{"formula": "In4NSbAs2", "sg": "Pm", "xc": "hybrid DFT (HSE06)", "DOS within ~0.4 eV of EF [states/eV per atom]": 0.056, "frequency of the highest optical mode at Γ in the computed cell [cm⁻¹]": 481.0, "excess enthalpy over a mechanical mixture of Pmm2 In4NAs3 and Pmm2 In4NSb3 [meV atom⁻¹]": 20.71}
{"formula": "Mo2SiGe", "sg": "P2/m", "xc": "hybrid DFT (HSE06)", "heat of formation [eV per atom]": 0.13}
{"formula": "Pb3SnSSe2Te", "sg": "Pmm2", "xc": "hybrid DFT (HSE06)", "volume per atom [A^3/atom]": 29.8}
{"formula": "AlSc3GaN5", "sg": "P1", "xc": "DFT-PBEsol", "static relative permittivity": 12.0}
{"formula": "BeBaSbH", "sg": "P3m1", "xc": "DFT (r2SCAN)", "heat of formation [eV per atom]": -0.75}
{"formula": "Mg2PbGeSb4", "sg": "I-4", "xc": "DFT (r2SCAN)", "density [g/cm^3]": 4.996, "average nearest-neighbor distance ⟨dNN⟩ [Å]": 2.730, "lattice parameter a [Å]": 6.517, "lattice parameter c [Å]": 12.77, "mean bond length between the Sb site and its 4 nearest neighbours [Å]": 2.806}
{"formula": "Pt3Zn", "sg": "P4/mmm", "xc": "r²SCAN+rVV10", "heat of formation [eV per atom]": -0.30}
{"formula": "Cs2SI3ClBr2", "sg": "Fmm2", "xc": "HISS+SOC", "computed bandgap [eV]": 1.68}
{"formula": "NaICl", "sg": "P1", "xc": "AM05", "remark": "doubtful: it includes the strain energy of another functional's geometry", "heat of formation [eV per atom]": -1.05}
{"formula": "GeS2", "sg": "I-42d", "case": "+2.4% uniaxial strain along [110]", "xc": "hybrid DFT (HSE06)", "computed bandgap [eV]": 3.86, "expt.": "unstrained GeS2 (amorphous, glass): optical gap = 3.2 eV (approximate)"}
{"formula": "Zn3Cd2MgS6", "sg": "P3m1", "xc": "DFT (r2SCAN)", "density [g/cm^3]": 4.017, "average nearest-neighbor distance ⟨dNN⟩ [Å]": 2.380, "lattice parameter a [Å]": 3.946, "lattice parameter c [Å]": 19.55, "mean bond length between the S site and its 4 nearest neighbours [Å]": 2.428}
{"formula": "CuPt2Y2", "sg": "Immm", "xc": "DFT-PBEsol", "computed bandgap [eV]": 0.00}